Calculations on W(110) with adsorbed CH3N(C)CH2 with rev-vdW-DF2 yield a q_Bader(ads) of -1.25 e, a ΔΦ upon adsorption (1 adsorbate per 1.14 nm²) of -0.54 eV and a top harmonic vibrational frequency of the adsorbed species of 3042 cm-1.
With r2SCAN+rVV10, we obtain for H2Se on clean anatase TiO2(101) (coverage 0.86 per nm², intact) a total Bader charge summed over the adsorbate atoms, net of nuclear charge of 0.10 e and a change in vacuum level on adsorption of -0.36 eV.
Calculations on adsorbed Mo(NH2)(HF)F3 on β-phase Mo2N(001) with a mixed Mo–N termination with rev-vdW-DF2 yield a q_Bader(ads) of -1.15 e, a ΔΦ upon adsorption (1 adsorbate per 1.08 nm²) of -0.18 eV and a top harmonic vibrational frequency of the adsorbed species of 3556 cm-1.
With rev-vdW-DF2, we obtain for the Al(CH3CH(CH2)CH3)3Cl surface species on the (Al,Rh)-terminated RhAl(110) facet a q_Bader(ads) of -0.60 e, a ΔΦ upon adsorption (1 adsorbate per 1.77 nm²) of -0.35 eV and a top harmonic vibrational frequency of the adsorbed species of 3009 cm-1.